DFT results

DFT (LDA) predicts that Mg6W [Fm-3m] has a bulk modulus of 61 GPa.
MACE-MPA-0 (machine-learned potential) gives Co4ZrHf [P-3m1] a bulk modulus of 165 GPa.
DFT-r2SCAN gives BaLaTi2N5 [P4/mmm] (on the lattice of BaLaTi2O5) a bulk modulus of 190 GPa.
DFT-r2SCAN gives Cu2AgPTe4 [I-42m] a bulk modulus of 55 GPa.
DFT-PBEsol gives Pt4Zr2HfGe2Si2 [Immm] a bulk modulus of 194 GPa.
PET-OMAD-S (machine-learned potential) predicts that Ba3In2Bi4 [C2/m] has a bulk modulus of 24 GPa.
MACE-MPA-0 (machine-learned potential) predicts that GaRh3C [Pm-3m] has a bulk modulus of 208 GPa.
DFT-HSE06 predicts that TiCoGe [P63mc] has a bulk modulus of 176 GPa.